Computed values

a pair of neutral Sc and Au atoms in vacuum (head-on approach along the lowest potential curve found, at the stated c.m. energy) was studied in scalar-relativistic Hartree-Fock (remark: not checked against measurements), where its distance of closest approach at 1000 eV equals 0.638 angstrom and its distance of closest approach at 3000 eV equals 0.4526 angstrom.

a pair of neutral C and Kr atoms in vacuum (head-on approach along the lowest potential curve found, at the stated c.m. energy) was studied in scalar-relativistic LDA (remark: not checked against measurements), where its distance of closest approach at 1 eV equals 1.679 angstrom, its distance of closest approach at 3 eV equals 1.515 angstrom, its distance of closest approach at 10 eV equals 1.290 angstrom, its distance of closest approach at 30 eV equals 1.071 angstrom, its distance of closest approach at 100 eV equals 0.824 angstrom and its distance of closest approach at 300 eV equals 0.590 angstrom.

a pair of neutral K and Y atoms in vacuum (head-on approach along the lowest potential curve found, at the stated c.m. energy) was studied in scalar-relativistic MP2 (remark: not checked against measurements), where its distance of closest approach at 1 eV equals 2.699 angstrom, its distance of closest approach at 3 eV equals 2.197 angstrom, its distance of closest approach at 10 eV equals 1.769 angstrom, its distance of closest approach at 30 eV equals 1.433 angstrom, its distance of closest approach at 100 eV equals 1.089 angstrom and its distance of closest approach at 300 eV equals 0.816 angstrom.

Within scalar-relativistic CCSD(T), an isolated pair of neutral Cl atoms (lowest electronic state found, head-on collision, by centre-of-mass energy) (remark: not checked against measurements) is found to have a distance of closest approach at 1 eV of 1.586 angstrom, a distance of closest approach at 3 eV of 1.516 angstrom, a distance of closest approach at 10 eV of 1.372 angstrom, a distance of closest approach at 30 eV of 1.187 angstrom, a distance of closest approach at 100 eV of 0.946 angstrom and a distance of closest approach at 300 eV of 0.683 angstrom.

a pair of neutral Al and Cl atoms in vacuum (head-on approach along the lowest potential curve found, at the stated c.m. energy) was studied in scalar-relativistic LDA (remark: not checked against measurements), where its distance of closest approach at 1000 eV equals 0.4118 angstrom and its distance of closest approach at 3000 eV equals 0.2487 angstrom.

a pair of neutral Cd and Ba atoms in vacuum (head-on approach along the lowest potential curve found, at the stated c.m. energy) was studied in scalar-relativistic LDA (remark: not checked against measurements), where its distance of closest approach at 1000 eV equals 0.732 angstrom and its distance of closest approach at 3000 eV equals 0.529 angstrom.

a pair of neutral Mn and Sb atoms in vacuum (head-on approach along the lowest potential curve found, at the stated c.m. energy) was studied in scalar-relativistic PBE0 (remark: not checked against measurements), where its distance of closest approach at 1 eV equals 2.008 angstrom, its distance of closest approach at 3 eV equals 1.879 angstrom, its distance of closest approach at 10 eV equals 1.658 angstrom, its distance of closest approach at 30 eV equals 1.404 angstrom, its distance of closest approach at 100 eV equals 1.119 angstrom and its distance of closest approach at 300 eV equals 0.858 angstrom.

Within scalar-relativistic PBE0, a pair of neutral Al and Y atoms in vacuum (head-on approach along the lowest potential curve found, at the stated c.m. energy) (remark: not checked against measurements) is found to have a distance of closest approach at 1000 eV of 0.507 angstrom and a distance of closest approach at 3000 eV of 0.3318 angstrom.

Within scalar-relativistic MP2, an isolated pair of neutral H and Sb atoms (lowest electronic state found, head-on collision, by centre-of-mass energy) (remark: not checked against measurements) is found to have a distance of closest approach at 1000 eV of 0.204 angstrom and a distance of closest approach at 3000 eV of 0.109 angstrom.

Within scalar-relativistic r2SCAN, an isolated pair of neutral Cd and Xe atoms (lowest electronic state found, head-on collision, by centre-of-mass energy) (remark: not checked against measurements) is found to have a distance of closest approach at 1000 eV of 0.734 angstrom and a distance of closest approach at 3000 eV of 0.529 angstrom.

a pair of neutral Li and Co atoms in vacuum (head-on approach along the lowest potential curve found, at the stated c.m. energy) was studied in scalar-relativistic LDA (remark: not checked against measurements), where its distance of closest approach at 1 eV equals 1.362 angstrom, its distance of closest approach at 3 eV equals 1.212 angstrom, its distance of closest approach at 10 eV equals 1.000 angstrom, its distance of closest approach at 30 eV equals 0.810 angstrom, its distance of closest approach at 100 eV equals 0.599 angstrom and its distance of closest approach at 300 eV equals 0.4142 angstrom.

an isolated pair of neutral F and Tc atoms (lowest electronic state found, head-on collision, by centre-of-mass energy) was studied in scalar-relativistic MP2 (remark: not checked against measurements), where its distance of closest approach at 1 eV equals 1.430 angstrom, its distance of closest approach at 3 eV equals 1.378 angstrom, its distance of closest approach at 10 eV equals 1.250 angstrom, its distance of closest approach at 30 eV equals 1.071 angstrom, its distance of closest approach at 100 eV equals 0.848 angstrom and its distance of closest approach at 300 eV equals 0.657 angstrom.

Within scalar-relativistic r2SCAN, a pair of neutral Sb and Te atoms in vacuum (head-on approach along the lowest potential curve found, at the stated c.m. energy) (remark: not checked against measurements) is found to have a distance of closest approach at 1000 eV of 0.740 angstrom and a distance of closest approach at 3000 eV of 0.532 angstrom.

Within scalar-relativistic PBE0, a pair of neutral Ne and Hg atoms in vacuum (head-on approach along the lowest potential curve found, at the stated c.m. energy) (remark: not checked against measurements) is found to have a distance of closest approach at 1 eV of 2.194 angstrom, a distance of closest approach at 3 eV of 1.882 angstrom, a distance of closest approach at 10 eV of 1.560 angstrom, a distance of closest approach at 30 eV of 1.290 angstrom, a distance of closest approach at 100 eV of 1.003 angstrom and a distance of closest approach at 300 eV of 0.759 angstrom.

Within scalar-relativistic PBE0, a pair of neutral Sc and Br atoms in vacuum (head-on approach along the lowest potential curve found, at the stated c.m. energy) (remark: not checked against measurements) is found to have a distance of closest approach at 1 eV of 1.792 angstrom, a distance of closest approach at 3 eV of 1.722 angstrom, a distance of closest approach at 10 eV of 1.566 angstrom, a distance of closest approach at 30 eV of 1.345 angstrom, a distance of closest approach at 100 eV of 1.051 angstrom and a distance of closest approach at 300 eV of 0.793 angstrom.

Within scalar-relativistic r2SCAN, a pair of neutral P and Ar atoms in vacuum (head-on approach along the lowest potential curve found, at the stated c.m. energy) (remark: not checked against measurements) is found to have a distance of closest approach at 1 eV of 2.447 angstrom, a distance of closest approach at 3 eV of 1.906 angstrom, a distance of closest approach at 10 eV of 1.508 angstrom, a distance of closest approach at 30 eV of 1.237 angstrom, a distance of closest approach at 100 eV of 0.954 angstrom and a distance of closest approach at 300 eV of 0.669 angstrom.

a pair of neutral Mo and I atoms in vacuum (head-on approach along the lowest potential curve found, at the stated c.m. energy) was studied in scalar-relativistic MP2 (remark: not checked against measurements), where its distance of closest approach at 1000 eV equals 0.710 angstrom and its distance of closest approach at 3000 eV equals 0.510 angstrom.

a pair of neutral N and Ba atoms in vacuum (head-on approach along the lowest potential curve found, at the stated c.m. energy) was studied in scalar-relativistic CCSD(T) (remark: not checked against measurements), where its distance of closest approach at 1000 eV equals 0.4605 angstrom.

a pair of neutral Sr and In atoms in vacuum (head-on approach along the lowest potential curve found, at the stated c.m. energy) was studied in scalar-relativistic MP2 (remark: not checked against measurements), where its distance of closest approach at 1000 eV equals 0.688 angstrom and its distance of closest approach at 3000 eV equals 0.4837 angstrom.

Within scalar-relativistic r2SCAN, a pair of neutral Ar and Bi atoms in vacuum (head-on approach along the lowest potential curve found, at the stated c.m. energy) (remark: not checked against measurements) is found to have a distance of closest approach at 300 eV of 0.892 angstrom, a distance of closest approach at 1000 eV of 0.638 angstrom and a distance of closest approach at 3000 eV of 0.4446 angstrom.

Within scalar-relativistic LDA, an isolated pair of neutral Se and Xe atoms (lowest electronic state found, head-on collision, by centre-of-mass energy) (remark: not checked against measurements) is found to have a distance of closest approach at 1 eV of 2.158 angstrom, a distance of closest approach at 3 eV of 1.996 angstrom, a distance of closest approach at 10 eV of 1.762 angstrom, a distance of closest approach at 30 eV of 1.509 angstrom, a distance of closest approach at 100 eV of 1.203 angstrom and a distance of closest approach at 300 eV of 0.929 angstrom.

a pair of neutral I and W atoms in vacuum (head-on approach along the lowest potential curve found, at the stated c.m. energy) was studied in scalar-relativistic ωB97M-V (remark: not checked against measurements), where its distance of closest approach at 300 eV equals 1.008 angstrom, its distance of closest approach at 1000 eV equals 0.752 angstrom and its distance of closest approach at 3000 eV equals 0.554 angstrom.

Within scalar-relativistic Hartree-Fock, a pair of neutral Li and Sc atoms in vacuum (head-on approach along the lowest potential curve found, at the stated c.m. energy) (remark: not checked against measurements) is found to have a distance of closest approach at 1 eV of 2.191 angstrom, a distance of closest approach at 3 eV of 1.669 angstrom, a distance of closest approach at 10 eV of 1.222 angstrom, a distance of closest approach at 30 eV of 0.939 angstrom, a distance of closest approach at 100 eV of 0.641 angstrom and a distance of closest approach at 300 eV of 0.421 angstrom.

an isolated pair of neutral Rb and Lu atoms (lowest electronic state found, head-on collision, by centre-of-mass energy) was studied in scalar-relativistic ωB97M-V (remark: not checked against measurements), where its distance of closest approach at 1 eV equals 2.656 angstrom, its distance of closest approach at 3 eV equals 2.259 angstrom, its distance of closest approach at 10 eV equals 1.863 angstrom, its distance of closest approach at 30 eV equals 1.524 angstrom, its distance of closest approach at 100 eV equals 1.193 angstrom and its distance of closest approach at 300 eV equals 0.929 angstrom.

Within scalar-relativistic r2SCAN, a pair of neutral Ba and Au atoms in vacuum (head-on approach along the lowest potential curve found, at the stated c.m. energy) (remark: not checked against measurements) is found to have a distance of closest approach at 1000 eV of 0.780 angstrom and a distance of closest approach at 3000 eV of 0.574 angstrom.

an isolated pair of neutral Ge and Tl atoms (lowest electronic state found, head-on collision, by centre-of-mass energy) was studied in scalar-relativistic LDA (remark: not checked against measurements), where its distance of closest approach at 300 eV equals 0.929 angstrom, its distance of closest approach at 1000 eV equals 0.686 angstrom and its distance of closest approach at 3000 eV equals 0.505 angstrom.

Within scalar-relativistic MP2, a pair of neutral Rh and W atoms in vacuum (head-on approach along the lowest potential curve found, at the stated c.m. energy) (remark: not checked against measurements; lacks spin-orbit coupling, which matters here; far from CCSD(T), as second order isn't enough) is found to have a distance of closest approach at 1 eV of 1.630 angstrom, a distance of closest approach at 3 eV of 1.596 angstrom and a distance of closest approach at 10 eV of 1.505 angstrom.

Within scalar-relativistic r2SCAN, a pair of neutral Mn and Ta atoms in vacuum (head-on approach along the lowest potential curve found, at the stated c.m. energy) (remark: not checked against measurements) is found to have a distance of closest approach at 300 eV of 0.834 angstrom, a distance of closest approach at 1000 eV of 0.631 angstrom and a distance of closest approach at 3000 eV of 0.4563 angstrom.

Within scalar-relativistic ωB97M-V, a pair of neutral Rh and Tl atoms in vacuum (head-on approach along the lowest potential curve found, at the stated c.m. energy) (remark: not checked against measurements; lacks spin-orbit coupling, which matters here) is found to have a distance of closest approach at 1 eV of 2.021 angstrom, a distance of closest approach at 3 eV of 1.922 angstrom, a distance of closest approach at 10 eV of 1.744 angstrom, a distance of closest approach at 30 eV of 1.529 angstrom and a distance of closest approach at 100 eV of 1.254 angstrom.

Within scalar-relativistic PBE0, a pair of neutral Sr and Os atoms in vacuum (head-on approach along the lowest potential curve found, at the stated c.m. energy) (remark: not checked against measurements; lacks spin-orbit coupling, which matters here) is found to have a distance of closest approach at 1 eV of 1.925 angstrom, a distance of closest approach at 3 eV of 1.815 angstrom, a distance of closest approach at 10 eV of 1.623 angstrom, a distance of closest approach at 30 eV of 1.418 angstrom and a distance of closest approach at 100 eV of 1.170 angstrom.

a pair of neutral Br and Y atoms in vacuum (head-on approach along the lowest potential curve found, at the stated c.m. energy) was studied in scalar-relativistic CCSD(T) (remark: not checked against measurements), where its distance of closest approach at 3000 eV equals 0.446 angstrom.

a pair of neutral I and Au atoms in vacuum (head-on approach along the lowest potential curve found, at the stated c.m. energy) was studied in scalar-relativistic Hartree-Fock (remark: not checked against measurements), where its distance of closest approach at 1 eV equals 2.087 angstrom, its distance of closest approach at 3 eV equals 1.981 angstrom, its distance of closest approach at 10 eV equals 1.787 angstrom, its distance of closest approach at 30 eV equals 1.558 angstrom, its distance of closest approach at 100 eV equals 1.284 angstrom and its distance of closest approach at 300 eV equals 1.038 angstrom.